Simulation summary

InTl5Y2 (space group I4/mmm, no. 139) by MACE-MPA-0 (machine-learned potential) => elastic constant C44 29.46 GPa, Poisson's ratio (Hill average) 0.300, longitudinal speed of sound in a polycrystal 2.820 km/s, transverse speed of sound in a polycrystal 1.508 km/s, elastic Debye temperature 167.2 K
AlGa2P2Sb (space group P3m1, no. 156) by PET-MAD-S 1.6 (machine-learned potential) => elastic constant C44 36.23 GPa, Poisson's ratio (Hill average) 0.254, Vickers hardness (empirical estimate) 5.958 GPa, longitudinal speed of sound in a polycrystal 5.330 km/s, transverse speed of sound in a polycrystal 3.062 km/s, elastic Debye temperature 355.9 K